Calculated properties

crystal, space group, functional, enthalpy of mixing ΔH_mix from the Amm2 end members MgGa₂GeN₄ and MgAl₂GeN₄ [meV/atom]
MgAlGaGeN4, Ima2, PET-OMAD-S (machine-learned potential), -0.531